Simulation summary

* Bi₂Sb₂SeSTe₄, free-standing 2D crystal: PW91 enthalpy of mixing from the two-dimensional end members BiSbSeTe₂ and BiSbSTe₂ of the same structure type -1.822 meV per atom